Crystal, Symmetry, Case, Functional, Result
(110)-oriented tetragonal PtAl surface, "P4/mmm, No. 123", 13.5 Å film, PBEsol, average nearest-neighbor distance 2.608 angstrom; slab thickness between the outermost nuclei 11.29 angstrom; shortest nearest-neighbor distance 2.535 angstrom
MoSeTe, Pmn21, "sheet, 1 layer", r2SCAN+D3(BJ), average nearest-neighbor distance 2.604 angstrom; vertical distance between the top and bottom atoms 3.908 angstrom; lattice constant a 3.364 angstrom; unit cell dimension b 6.109 angstrom
WGeSi, -, "(110) surface slab, about 14 Å thick, with Pt for the outermost Ge", PBE, average nearest-neighbor distance 2.615 angstrom; vertical distance between the top and bottom atoms 12.01 angstrom; d_NN between a substituted site and the rest of the film 2.675 angstrom
Ag2Cd, Immm, "(110) surface, 9.8 Å film", PBE, average nearest-neighbor distance 2.954 angstrom; slab thickness between the outermost nuclei 7.730 angstrom; shortest nearest-neighbor distance 2.952 angstrom